Compound; Case; Method; Remark; Mean initial-state chemical shift in O 1s binding energy with respect to the same sites in the defect-free host [eV]
a-In-Zn-O (cation ratio In:Zn = 1:1); "9 non-hydroxyl O atoms (those within 4 Å of the defect) at interstitial H (charge +1; as a hydroxyl; nearest metals Zn at 2.5 Å, Zn at 2.5 Å, In at 2.6 Å, Zn at 2.9 Å and Zn at 2.9 Å)"; DFT (r2SCAN); "not checked against measurements; a learned potential made the glass; without the cell's charged background, about 0.2 eV higher per unit of positive charge"; 0.13
amorphous multicomponent oxide with In, Ga and Zn cations in a mole ratio of 2:1:3; "15 O atoms (those within 4 Å of the defect) at an O vacancy holding one H (charge -1; as H on metal; the missing O was bonded to 1 In, 1 Ga and 1 Zn; nearest metals Zn at 1.7 Å, Ga at 1.7 Å, In at 2.3 Å, In at 2.8 Å and Zn at 3.2 Å)"; DFT (r2SCAN); "not checked against measurements; a learned potential made the glass; it may ionize in a larger cell; metals trap two of the electrons, and in HSE06 such forms are almost never as stable as charge +1; without the cell's charged background, about 0.2 eV higher per unit of positive charge"; -0.15
amorphous In-Ga-Zn oxide (In:Ga:Zn = 2:3:1); "13 O atoms (those within 4 Å of the defect) at an O vacancy (charge 0; the missing O was bonded to 1 In, 1 Ga and 1 Zn; nearest metals In at 1.8 Å, Ga at 2.0 Å, Zn at 2.2 Å, In at 3.3 Å and In at 3.5 Å)"; DFT (r2SCAN); "not checked against measurements; a learned potential made the glass; includes a lasting rearrangement of the glass"; -0.15
amorphous multicomponent oxide with In, Ga and Zn cations in a mole ratio of 4:1:1; "23 O atoms (those within 4 Å of the defect) at an O vacancy with one H 4.1 Å away (charge -1; as H on metal; the missing O was bonded to 3 In and 1 Ga; the metals nearest to the vacant site are In at 1.6 Å, In at 1.7 Å, In at 2.5 Å, In at 3.3 Å and In at 3.4 Å)"; DFT (r2SCAN); "not checked against measurements; a learned potential made the glass; it may ionize in a larger cell; metals trap two of the electrons, and in HSE06 such forms are almost never as stable as charge +1; without the cell's charged background, about 0.2 eV higher per unit of positive charge"; -0.18
amorphous In-Zn oxide (In:Zn = 5:1); "18 non-hydroxyl O atoms (those within 4 Å of the defect) at an O vacancy holding two H (charge +2; as one H on metal and a hydroxyl; the missing O was bonded to 3 In; nearest metals In at 2.0 Å, In at 2.1 Å, In at 2.3 Å, Zn at 3.4 Å and In at 3.6 Å)"; DFT (r2SCAN); "not checked against measurements; a learned potential made the glass; without the cell's charged background, about 0.2 eV higher per unit of positive charge"; 0.24
amorphous multicomponent oxide with In, Ga and Zn cations in a mole ratio of 1:4:1; "12 O atoms (those within 4 Å of the defect) at an O vacancy holding one H (charge +1; as H on metal; the missing O was bonded to 1 In, 1 Ga and 1 Zn; nearest metals Ga at 1.9 Å, In at 2.2 Å, Zn at 2.2 Å, Ga at 3.4 Å and Ga at 3.6 Å)"; DFT (r2SCAN); "not checked against measurements; a learned potential made the glass; without the cell's charged background, about 0.2 eV higher per unit of positive charge"; 0.22
amorphous multicomponent oxide with In, Ga and Zn cations in a mole ratio of 5:1:3; "10 O atoms (those within 4 Å of the defect) at an O vacancy (charge +2; the missing O was bonded to 2 In and 2 Zn; nearest metals In at 2.3 Å, In at 2.5 Å, Zn at 2.5 Å, Zn at 2.7 Å and Zn at 2.8 Å)"; DFT (r2SCAN); "not checked against measurements; a learned potential made the glass; includes a lasting rearrangement of the glass; without the cell's charged background, about 0.2 eV higher per unit of positive charge"; 0.32
a-In-Ga-O (cation ratio In:Ga = 3:1); "10 non-hydroxyl O atoms (those within 4 Å of the defect) at interstitial H (charge +1; as a hydroxyl; nearest metals In at 2.7 Å, In at 2.7 Å, In at 2.8 Å, Ga at 3.1 Å and In at 3.5 Å)"; DFT (r2SCAN); "not checked against measurements; a learned potential made the glass; without the cell's charged background, about 0.2 eV higher per unit of positive charge"; 0.11